Zr3Ti2Au3 (space group P63/mcm, hexagonal) by r2SCAN → ⟨q_Bader⟩(Zr) 1.34 e, ⟨q_Bader⟩(Ti) 1.16 e, ⟨q_Bader⟩(Au) -2.12 e
Sr6PdP2N (space group P21/c, monoclinic) by r2SCAN+rVV10 → ⟨q_Bader⟩(Sr) 1.33 e, ⟨q_Bader⟩(Pd) -1.83 e, ⟨q_Bader⟩(P) -2.08 e, ⟨q_Bader⟩(N) -2.02 e
C26H22N4O10Zn2 (space group P-1) by r2SCAN+rVV10 → ⟨q_Bader⟩(N) -1.34 e, ⟨q_Bader⟩(H) 0.10 e, ⟨q_Bader⟩(Zn) 1.36 e, ⟨q_Bader⟩(C) 0.50 e, ⟨q_Bader⟩(O) -1.25 e
FeRu4Ga3 (space group P4/mmm, tetragonal) by r2SCAN → ⟨q_Bader⟩(Fe) 0.59 e, ⟨q_Bader⟩(Ru) -0.55 e, ⟨q_Bader⟩(Ga) 0.54 e
TaW2Mo3 (space group P4/mmm) by r2SCAN → ⟨q_Bader⟩(Ta) 0.63 e, ⟨q_Bader⟩(W) -0.09 e, ⟨q_Bader⟩(Mo) -0.15 e
TiNbCP (space group P-3m1) by r2SCAN → ⟨q_Bader⟩(Ti) 1.63 e, ⟨q_Bader⟩(Nb) 1.58 e, ⟨q_Bader⟩(C) -1.91 e, ⟨q_Bader⟩(P) -1.30 e
Pd8Al2Sb (space group C2/m, monoclinic) by r2SCAN → ⟨q_Bader⟩(Pd) -0.56 e, ⟨q_Bader⟩(Al) 1.95 e, ⟨q_Bader⟩(Sb) 0.59 e
Y4PS3 (space group Pm-3m, cubic) by r2SCAN → ⟨q_Bader⟩(Y) 1.77 e, ⟨q_Bader⟩(P) -2.05 e, ⟨q_Bader⟩(S) -1.68 e
Hf2Pt3 (space group I4/mmm, tetragonal) by r2SCAN → ⟨q_Bader⟩(Hf) 1.90 e, ⟨q_Bader⟩(Pt) -1.27 e
Ta2Mo13 (space group P-1, triclinic) by r2SCAN → ⟨q_Bader⟩(Ta) 0.61 e, ⟨q_Bader⟩(Mo) -0.09 e
K2SrF6 (space group P-1) by r2SCAN → ⟨q_Bader⟩(K) 0.90 e, ⟨q_Bader⟩(Sr) 1.70 e, ⟨q_Bader⟩(F) -0.58 e
RbLaTeSe (space group R3m, rhombohedral) by r2SCAN+rVV10 → ⟨q_Bader⟩(Rb) 0.78 e, ⟨q_Bader⟩(La) 1.81 e, ⟨q_Bader⟩(Te) -1.26 e, ⟨q_Bader⟩(Se) -1.34 e
C9H14BrCl3 (space group P-1, triclinic) by r2SCAN+rVV10 → ⟨q_Bader⟩(C) 0.06 e, ⟨q_Bader⟩(H) 0.02 e, ⟨q_Bader⟩(Br) -0.22 e, ⟨q_Bader⟩(Cl) -0.20 e
HfTa3B4 (space group Pmm2, orthorhombic) by r2SCAN → ⟨q_Bader⟩(Hf) 1.49 e, ⟨q_Bader⟩(Ta) 1.06 e, ⟨q_Bader⟩(B) -1.17 e
Cu5Ag3 (space group P4/mmm, tetragonal) by r2SCAN → ⟨q_Bader⟩(Cu) 0.02 e, ⟨q_Bader⟩(Ag) -0.03 e
LaMg3Zn3 (space group P63/m, hexagonal) by r2SCAN → ⟨q_Bader⟩(La) 1.25 e, ⟨q_Bader⟩(Mg) 1.15 e, ⟨q_Bader⟩(Zn) -1.56 e